First-principles data

| crystal | case | theory | remark | E_b relative to 2 free Cl atoms (positive if bound), at fixed charge q = +2 [eV] | −ΔE for the capture of 2 free Cl atoms, E_F at the VBM of a-In2O3 [eV] | energy released on binding 2 free Cl atoms, for E_F at mid-gap of amorphous In2O3 [eV] |
|---|---|---|---|---|---|---|
| missing O atom with 2 Cl atoms added, near the boundary of amorphous HfO2 on amorphous In2O3 | 0.6 Å into the amorphous In2O3 from interface 1 | HSE06 | one site in one model; a lower structure may be missing; not checked against measurements | 1.56 | 1.56 | 1.56 |